Calculated properties

cubic indium phosphide (space group F-43m), P_In-Mg_In complex, charge 0, spin 1/2, about C1 symmetry, nucleus: In with 4 P at 2.54 to 2.61 Å, 6.43 Å from the atom with the most spin
functional: DFT-HSE06
remark: the isotropic part lacks core polarization
principal ¹¹⁵In hyperfine value (smallest in size): 114 MHz
principal ¹¹⁵In hyperfine value (middle in size): 117 MHz
principal ¹¹⁵In hyperfine value (largest in size): 133 MHz

bixbyite In2O3 (space group Ia-3), N on O's site next to Ti on In's site, charge +3, spin 1/2, on the In site with 6 O at a mean 2.19 Å, about C1 symmetry, nucleus: In with 5 O at 2.11 to 2.18 Å, 2.63 Å from the atom with the most spin
functional: DFT-HSE06
remark: the isotropic part lacks core polarization
principal ¹¹⁵In hyperfine value (smallest in size): -25.4 MHz
principal ¹¹⁵In hyperfine value (middle in size): -45.7 MHz
principal ¹¹⁵In hyperfine value (largest in size): -47.0 MHz

wurtzite gallium nitride (space group P63mc), Mn_Ga-In_Ga complex, charge +1, spin 3/2, about C1 symmetry, nucleus: In with 4 N at 2.09 to 2.16 Å, part of the defect, 3.21 Å from the atom with the most spin
functional: DFT-HSE06
remark: the isotropic part lacks core polarization
principal ¹¹⁵In hyperfine value (smallest in size): 31.3 MHz
principal ¹¹⁵In hyperfine value (middle in size): 31.6 MHz
principal ¹¹⁵In hyperfine value (largest in size): 35.0 MHz

carbon (C) (space group Fd-3m), In_C defect, charge +1, spin 1, about C3v symmetry, nucleus: In with 12 C at 1.88 to 2.59 Å, part of the defect, 1.93 Å from the atom with the most spin
functional: DFT-HSE06
remark: the isotropic part lacks core polarization
principal ¹¹⁵In hyperfine value (smallest in size): -329 MHz
principal ¹¹⁵In hyperfine value (middle in size): -329 MHz
principal ¹¹⁵In hyperfine value (largest in size): -565 MHz